{"compound": "BiInAsSb", "space_group": "R3m", "method": "PBEsol", "density of states within about 0.4 eV of the Fermi energy [states/eV per atom]": 0.566}
{"compound": "WMoAs2I2", "system": "two-dimensional (2D) nanosheet", "method": "r2SCAN", "density of states within about 0.4 eV of the Fermi energy [states/eV per atom]": 0.408}